First-principles data

isolated neutral Li–Al atom pair, classical trajectories on the repulsive branch of the lowest potential curve found, at the stated c.m. energy
functional: scalar-relativistic r²SCAN
remark: not checked against measurements
momentum-transfer cross section (at 100 eV): 1.33 Å²
momentum-transfer cross section (at 300 eV): 0.626 Å²
momentum-transfer cross section (at 1000 eV): 0.202 Å²
momentum-transfer cross section (at 3000 eV): 0.0608 Å²

the gas-phase ion-pair formation e⁻ + Mo(NtBu)Cl2 → MoCl2⁻ + NtBu⁺ (rearranged) + e⁻
functional: B2GP-PLYP-D3(BJ)//ωB97X-D3(BJ)
remark: not checked against measurements
thermochemical threshold energy at 0 K: 8.93 eV

W(C$_6$H$_6$)$_2$ on W(110)
functional: optB88-vdW//rev-vdW-DF2
remark: the same calculation in rev-vdW-DF2 missed its lab check on binding energies
harmonic free energy of adsorption at 10 Pa (200 °C): -0.58 eV
harmonic free energy of adsorption at 10 Pa (300 °C): -0.33 eV
harmonic free energy of adsorption at 10 Pa (400 °C): -0.09 eV

elementary step Al(CH$_3$CH(CH$_2$)CH$_3$)3F* → Al(CH$_3$CH(CH$_2$)CH$_3$)3* + F* over the Al–Rh-terminated (110) surface of RhAl
functional: optB88-vdW//rev-vdW-DF2
remark: the same calculation in rev-vdW-DF2 missed its lab check
activation barrier from the adsorbed reactant: 1.19 eV

gas-phase negative ion formation via e⁻ + TiCl$_2$Br$_2$ → TiCl$_2$Br + Br⁻
functional: ωB97M-V//ωB97X-D3(BJ)
remark: not checked against measurements; unsure, as CCSD(T) disagrees
thermochemical threshold energy at 0 K: -0.39 eV

CuCl$_2$(001) facet, reaction Cu(HCOO)* + Cl* → Cu vacancy + CuCl(HCOO)(g) at a top Cu atom (originally bonded to 4 Cl), 1.67 nm² surface cell
functional: rev-vdW-DF2//r²SCAN+rVV10
remark: not checked against measurements; a lower magnetic state may exist; its electronic state is in doubt
desorption energy of the etch product: 2.38 eV

uncovered, distorted (100) face of TaN in its cubic phase, surface Ta atom (bonded to 5 N, and to O of the adsorbate; 0.1 Å below the adsorbate-free surface's top heavy atom; Ta-N 1.96 to 2.35 Å, Ta-adsorbate O 1.94 Å) beside reacted O3 (split into 3 × O (on Ta)), at a coverage of 0.65/nm²
functional: RPBE ΔSCF on r²SCAN+rVV10 geometries
remark: its lab check passed, but had no case like this; the thin slab distorts; the surface is metastable, as it has a lower form; the slab is probably too thin, so it may be 0.4 eV off; other products may be lower
core-level Ta 4f7/2 binding-energy shift (relative to the substrate's own line): 0.40 eV

reaction Si(OH)F$_2$-OSiH$_3$ + HF + HCl (aq, Si-O cleavage, SiO$_2$ cluster model), explicit solvation by 3 extra waters, 1 molar etchant in preassociated form, associative channel
functional: ωB97M-V/C-PCM//B3LYP-D4
remark: this method missed its lab check; the change with temperature is unreliable
log10 of the Eyring rate per bond in s⁻¹ (80 °C, 1 mol/L of preassociated etchant): 3.4

isolated neutral Co–Ge atom pair, lowest state found, positive when the dipole vector (− to +) points toward Ge
functional: scalar-relativistic r²SCAN
dipole moment (1.2 Å apart): 1.04 D
dipole moment (1.3 Å apart): 0.48 D
dipole moment (1.4 Å apart): -0.07 D
dipole moment (1.5 Å apart): -0.06 D
dipole moment (1.6 Å apart): -0.33 D
dipole moment (1.8 Å apart): -0.69 D

water-induced Si–H scission in SiH$_2$F-H under aqueous conditions, neat H₂O, associative path, 3 added explicit H₂O
functional: B3LYP-D4/C-PCM
remark: this method missed its lab check
Gibbs energy rise at 25 °C (between the two points that set ωB97M-V's barrier): 80.1 kJ/mol

one added water molecule (whole or as two hydroxyls) in amorphous Ga-Zn oxide (Ga:Zn = 1:5), charge 0, as two hydroxyls, with O bonded to Zn at 1.94 Å, Zn at 2.01 Å, Zn at 2.36 Å, and O bonded to Zn at 2.12 Å, Zn at 2.13 Å, Zn at 2.14 Å
functional: r²SCAN
remark: a learned potential made the glass
highest harmonic wavenumber of the defect's atoms, with the host held: 3339 cm-1
mean Bader charge of that O: -1.28 e

otherwise H-covered 4H-SiC(000-1) with bilayer steps, gain peak (mostly the Si-H stretch of SiH3 bonded to Si) in the infrared difference spectrum (after less before, reacting groups only, field normal to the surface, 20 cm-1 line width) of the step SiH4(g) → SiH3* + H* (at an atom of a step's edge and the lower terrace's nearest (bare Si and bare C); with very narrow terraces), cell area 2.6 nm²
functional: r²SCAN+rVV10
remark: not checked against measurements; the product may have lower forms
infrared intensity gained (per cell, as that of one line of the same height): 51 km/mol

gaseous SnCl3(OH), name: trichloro(hydroxo)tin
functional: ωB97M-V//ωB97X-D3(BJ)
remark: not checked against measurements
vertical ionization energy: 12.08 eV
adiabatic ionization energy: 11.08 eV
vertical electron affinity: 0.92 eV
adiabatic electron affinity: 2.25 eV
anion vertical detachment energy: 3.68 eV

tantalum metal (Im$\bar{3}$m, no. 229), osmium at a substitutional site
functional: r²SCAN
relaxation volume (216-site supercell): -5.6 Å³
distance from the defect atom to the nearest Ta atom: 2.80 Å
Bader charge of the Os defect atom: -1.89 e

NiAl(110) slab with Al/Ni termination and an AlF adsorbate layer, surface cell area 0.94 nm²
functional: rev-vdW-DF2
work function (10.7 per nm²): 5.03 eV
mean Bader charge per adsorbate (10.7 per nm²): 0.55 e

a-InGaZnO (In:Ga:Zn = 10:1:1), In atom (bonded to 6 O; 3.43 Å from the defect) at an O vacancy (charge 0; the missing O was bonded to 2 In and 1 Zn; nearest metals In at 1.7 Å, In at 1.9 Å, Zn at 2.1 Å, In at 3.4 Å and In at 3.5 Å)
functional: LAK on r²SCAN geometries
remark: such values missed their lab check, which had only other elements; a learned potential made the glass; it may ionize in a larger cell
quadrupole coupling C_Q of ¹¹⁵In: -271 MHz

amorphous hydrogenated silicon carbonitride (a-SiCN:H) containing 39 at.% hydrogen (Si$_{36}$N$_{22}$C$_{28}$H$_{54}$ model), reaction Si-N + CH3OH → Si-OCH3 + H-N of one molecule with one Si-N bond, bond with the minimum transition-state energy among those sampled
functional: r²SCAN+rVV10
remark: barely checked against measurements; the glass is a bond-switching model; probably about 0.2 eV too low, to judge by coupled cluster on molecules; the attacked bond doesn't fully break
activation barrier (from the molecule's lowest state beside the bond): 0.92 eV

gas-phase DI channel e⁻ + MoCl$_2$Br$_3$ → 2e⁻ + MoCl$_2$Br$_2$⁺ + Br
functional: CCSD(T)//ωB97X-D3(BJ)
remark: not checked against measurements; some of this molecule's thresholds have a large triples correction
thermochemical threshold energy at 0 K: 9.82 eV

tetragonal (P42/nmc) Hf0.5Zr0.5O2 with Mn on 6.25% of the cation sites and compensating vacancies on 3.12% of the O sites, stress-free, one quasi-random Hf15Zr15Mn2O62 cell
functional: r²SCAN
remark: not checked against measurements
calculated band gap (counting any defect levels): 2.54 eV

cobalt aluminide (Pm$\bar{3}$m, no. 221), free-standing 0.42 nm diameter [111] nanowire, wire stoichiometry Al$_3$Co$_3$, 6 atoms in the 1D unit cell
functional: RPBE on rescaled PBEsol geometries
density of states at the Fermi level: 0.900 states/(eV atom)

NaSn$_2$As$_2$ (R$\bar{3}$m, no. 166), at the r2SCAN equilibrium geometry
functional: GGA-PBEsol
remark: without dispersion, so weakly bound layers or chains may lie too far apart
mean Fermi velocity: 5.20 ×10⁵ m/s

aqueous HO$_2$⁻ etch step that breaks the Si-Ge bond of the SiGe model cluster Si(GeH$_3$)(OH)$_2$-GeH$_3$ but not the etchant's O-O bond, extra explicit waters: 3, etchant: 1 M, mechanism: associative
functional: PBE0-D3(BJ)/SMD//B3LYP-D4
remark: this method missed its lab check; ωB97M-V's barriers for Ge and SiGe are far above those from measured etch rates
Gibbs energy barrier at 25 °C (largest rise from the reactants or any minimum reached first): 45.7 kJ/mol
log10 of the Eyring rate per bond in s⁻¹ (25 °C, 1 mol/L of etchant): 4.8

rutile TiO$_2$ codoped with 1 Sc_Ti and 1 Sb_Ti per 8 f.u., zero-stress geometry in C2/m, lowest-energy atomic arrangement found, directions of the perfect rutile cell, taking a ≤ b
functional: r²SCAN+rVV10
remark: not checked against measurements
lattice constant a: 4.623 Å
lattice constant b: 4.623 Å
lattice constant c: 3.013 Å
volume per formula unit: 32.19 Å³
largest deviation of a cell angle from 90°: 0.2 degrees

amorphous-phase InGaZnO$_4$, Ga atom (bonded to 4 O; 3.60 Å from the defect) at an O vacancy holding one H (charge +1; as H on metal; the missing O was bonded to 2 In and 1 Zn; nearest metals In at 2.0 Å, In at 2.2 Å, Zn at 2.6 Å, Ga at 3.4 Å and Ga at 3.6 Å)
functional: HSE06 on r²SCAN geometries
remark: such values missed their lab check; a learned potential made the glass; includes a lasting rearrangement of the glass; the sign means little, as η is near 1
quadrupole coupling C_Q of ⁷¹Ga: -15.7 MHz

the gas-phase dissociative ionization e⁻ + YEtCl2 → YCl2⁺ + C2H5 + 2 e⁻
functional: B2GP-PLYP-D3(BJ)//ωB97X-D3(BJ)
remark: not checked against measurements
thermochemical threshold energy at 0 K: 9.34 eV

reaction HfCl$_4$(C$_2$H$_4$)(g) + e⁻ → HfCl$_4$⁻(g) + C$_2$H$_4$(g)
functional: PBE0-D3(BJ)//ωB97X-D3(BJ)
remark: not checked against measurements
thermochemical threshold energy at 0 K: -0.92 eV

a-InGaZnO (In:Ga:Zn = 1:2:1), Ga atom (bonded to 4 O; 3.90 Å from the defect) at an O vacancy (charge +2; the missing O was bonded to 2 Ga and 1 Zn; nearest metals Zn at 2.2 Å, Ga at 2.3 Å, Ga at 2.6 Å, Zn at 3.3 Å and Zn at 3.5 Å)
functional: LAK on r²SCAN geometries
remark: such values missed their lab check; a learned potential made the glass; the sign means little, as η is near 1
quadrupole coupling C_Q of ⁷¹Ga: -13.5 MHz

pristine TiN(100), reaction [C5HF6O2]* + Ru(EtCp)2 → EtCp* + [C5HF6O2]Ru(EtCp)* (Ru(EtCp)2 = bis(ethylcyclopentadienyl)ruthenium) at a full inhibitor layer of hexafluoroacetylacetone (enol) (bound by Hhfac → C5HO2F6* + ½ H2; 2.8 per nm²), 1.78 nm² supercell
functional: r²SCAN+rVV10
remark: not checked against measurements; from a constrained structure, not a true saddle
transition-state energy (relative to the separated reactants): 7.79 eV

niobium metal (Im$\bar{3}$m, no. 229), 1/2⟨111⟩ screw dislocation, slip vector 1/2⟨111⟩, line sense along ⟨111⟩, arrayed dipoles with a core-to-core spacing of 24 Å
functional: GGA-PBEsol
remark: not checked against measurements
lowest change in an atom's Voronoi volume from the bulk (at the core): -0.4 %
highest change in an atom's Voronoi volume from the bulk (at the core): 2.8 %

metal-ferroelectric-metal stack of (001)-oriented Pca2_1 Hf$_{0.5}$Zr$_{0.5}$O$_2$ and Si-terminated WSi$_2$(001) at zero bias, 8 cation planes thick, ordered alloy, tetragonal WSi2 strained to fit the film, abrupt single-domain model, polarization counted from cubic fluorite
functional: PBEsol with a finer k-mesh on r²SCAN+rVV10 geometries
remark: the same calculation in HSE06 missed its lab check
electron barrier (interface that the polarization points away from): 1.27 eV
electron barrier (interface that the polarization points toward): 1.76 eV
hole barrier (interface that the polarization points away from): 2.79 eV
hole barrier (interface that the polarization points toward): 2.30 eV

aqueous cleavage of the B-N bond of B(OH)2-NHB(NH2)2 (a cluster model of boron nitride) by OH⁻, extra explicit waters: 3, etchant: 1 M, mechanism: associative
functional: DLPNO-CCSD(T)/CBS//B3LYP-D4 plus ωB97M-V/SMD solvation
remark: this method missed its lab check; the change with temperature is unreliable
log10 of the Eyring rate per bond in s⁻¹ (80 °C, 1 mol/L of etchant): 1.0

formation of HCl* and Si* from SiCl* and H* on the Si-terminated PtSi (011) facet (axis convention b < a < c)
functional: optB88-vdW//rev-vdW-DF2
remark: not checked against measurements
reaction energy (each species adsorbed separately): 1.71 eV